transition-state theory on r2SCAN+rVV10 predicts that the etch step H2O2(g) → OH (on the site's neighbour Si) + OH (on the site's own Si), with the surface's Si-Si parted (the first reaction of H2O2 near the Si-O back bond of (*O)2(*SiH)SiH; O inserted in two of its back bonds) on dimerized Si(100)-(2×1) with one terminal Si-H bond per dimer atom (1.18 nm² slab model) (remark: this method missed its lab check on barriers; another bond may react more easily) has a decadic logarithm of the barrier-crossing frequency per vacant site in s⁻¹ from the gas at 1 Torr and 25 °C of -0.4, a decadic logarithm of the barrier-crossing frequency per vacant site in s⁻¹ from the gas at 1 Torr and 250 °C of 0.8, a decadic logarithm of the barrier-crossing frequency per vacant site in s⁻¹ from the gas at 1 Torr and 600 °C of 1.6, a log10 k (k in s⁻¹, reaction from the adsorbed state, 25 °C) of 5.2, a log10 k (k in s⁻¹, reaction from the adsorbed state, 250 °C) of 8.3 and a log10 k (k in s⁻¹, reaction from the adsorbed state, 600 °C) of 10.0.